- interstitial hydrogen in amorphous indium zinc oxide (In:Zn = 1:3), sample #4 (153 atoms), Fermi level at the CBM, relative to ½H2: DD-PBE0 (remark: a learned potential made the glass; the activation energy is too high, to judge by measurements) sum of the lowest formation energy and the long-range migration barrier, charge +1 0.45 eV